Cl-passivated Si(001)-2×1, band of the antisymmetric Si-Cl stretch of Cl bonded to Si (2 modes per cell) at the reacting site after the step SiCl2(g) + Cl* → SiCl3* (at a surface Ge atom next to Si), computational cell 2.4 nm² in area
functional: DFT (PBEsol)
remark: the product may have lower forms
intensity-weighted harmonic frequency ΣI_iω_i/ΣI_i: 578 cm⁻¹

(101) surface of low cristobalite (SiO2) carrying 2.4 Me3SiO and 2.4 OH groups per nm², band of the umbrella of CH3 bonded to Si (12 modes per cell), computational cell 1.6 nm² in area
functional: DFT (PBEsol)
remark: such values missed their lab check in r2SCAN+rVV10; one of several forms of this termination
intensity-weighted harmonic frequency ΣI_iω_i/ΣI_i: 1207 cm⁻¹